crystal  space group  case  functional  result
CoPd3GeSi3  Pm  -  GGA-PBE  average nearest-neighbor distance at the 10-coordinate Pd site 2.678 Å
AlIn2As3  #44  lattice fixed to that of In2GaAs3  PET-OMat-S (machine-learned potential)  lowest optical phonon frequency at Γ (imaginary shown as negative) 55.35 cm-1
In3PAsBi  #6  -  SevenNet-0 (machine-learned potential)  mean atomic volume 31.8 Å3/atom
Li9P2N  #166  -1.5% (10-10) biaxial strain  optB86b-vdW  directional harmonic mean hole mass ⟨1/mh*⟩⁻¹ 0.956 m₀
ordered W0.25Mo0.75Te2  #25  uniaxial [001] strain of +2%  LAK  calculated Eg^dir 0.949 eV
NbTaTiN3  #44  uniaxially strained by +1% along [010], zero transverse strain  r²SCAN  average DOS within approximately ±0.2 eV of the Fermi level 0.388 states/eV per atom; strain energy per atom 2.092 meV/atom; uniaxial stress (tension positive) 6.566 GPa
ZrHfO4  P-4m2  +2% biaxial strain in the (001) plane  HSE06@PBE  calculated VBM–CBM gap 5.87 eV
Ga2InPAs2  #156  uniaxial [1-100] strain of -3.6%  CHGNet 0.3.0 (machine-learned potential)  mean atomic volume 24.2 Å3/atom